First-principles data

Within DFT-HSE06, BaMg2Ti2O7 in Imm2 is found to have an ion-clamped dielectric constant of 4.30, an index of refraction (n) of 2.07, a birefringence of 0.102, a below-gap reflectance of 0.122 and an electronic polarizability αe of 17.2 Å³ per formula unit. Within DFT-HSE06, La5O2NS4 in C2/m is found to have an ion-clamped dielectric constant of 5.54, an index of refraction (n) of 2.35, a birefringence of 0.090, a below-gap reflectance of 0.163 and an electronic polarizability αe of 38.3 Å³ per formula unit. Within r2SCAN and r2SCAN+rVV10, Rb₃InS₃ in C2/m is found to have an ion-clamped dielectric constant of 3.38, an ionic permittivity of 3.54, an index of refraction (n) of 1.84, a birefringence of 0.131, a below-gap reflectance of 0.087 and an electronic polarizability αe of 24.6 Å³ per formula unit. Within DFT-r2SCAN, SrBi₂SnO₆ in R3 is found to have an ion-clamped dielectric constant of 5.08, an ionic permittivity of 32.2, an index of refraction (n) of 2.25, a birefringence of 0.071, a below-gap reflectance of 0.148 and an electronic polarizability αe of 21.5 Å³ per formula unit. pyrite-type CdSe₂ was studied in DFT-HSE06, where its ion-clamped dielectric constant equals 8.04, its index of refraction (n) equals 2.84, its birefringence equals 0.000, its below-gap reflectance equals 0.229 and its electronic polarizability αe equals 12.2 Å³ per formula unit. Within DFT-HSE06, CdZnTe2 in P3m1 is found to have an ion-clamped dielectric constant of 7.09, an index of refraction (n) of 2.66, a birefringence of 0.046, a below-gap reflectance of 0.206 and an electronic polarizability αe of 20.0 Å³ per formula unit. SrLa₂PtO₅ in P4/mbm was studied in DFT-HSE06, where its ion-clamped dielectric constant equals 4.73, its index of refraction (n) equals 2.17, its birefringence equals 0.060, its below-gap reflectance equals 0.137 and its electronic polarizability αe equals 18.3 Å³ per formula unit. Within DFT-HSE06, InAlSeS₂ in Cmc2₁ is found to have an ion-clamped dielectric constant of 5.69, an index of refraction (n) of 2.39, a birefringence of 0.209, a below-gap reflectance of 0.167 and an electronic polarizability αe of 17.0 Å³ per formula unit.